First-principles data

Calculations on RhOBr2⁻(g) → RhOBr(g) + Br⁻(g) with ωB97M-V//ωB97X-D3(BJ) (remark: not checked against measurements) yield a dissociation energy at 0 K of 2.55 eV.
Calculations on the reaction Si-O + NH3 → Si-NH2 + H-O of one molecule with one Si-O bond in porous organosilicate glass (SiCOH) with two methyl groups to three Si (modelled as Si27C18O45H54) (at one 1.62 Å bond picked as typical, with the attacked Si bonded to 3 O and 1 C, and the leaving O to 2 Si at an angle of 141° to the bond) with PBE0-D3(BJ) on r²SCAN+rVV10 geometries (remark: not checked against measurements; the glass is a bond-switching model) yield an energy of the molecular precursor state relative to the gas-phase molecule plus the empty glass of -0.29 eV.
Calculations on a single gas-phase pair of neutral O and Ar atoms (lowest-lying state found, unrestricted orbitals) with scalar-relativistic r²SCAN yield a twice the total spin projection (2S_z) at 2.4 Å of 2, a twice the total spin projection (2S_z) at 2.6 Å of 2 and a twice the total spin projection (2S_z) at 2.8 Å of 2.
With GGA-PBEsol, we obtain for In migration by the interstitial mechanism in HfZrO4 [Pc] (an ordered alloy, path: the lowest for long-range travel along one line, charge +3) (remark: depends on the cell's size; not checked against measurements) an activation energy for migration of 2.10 eV.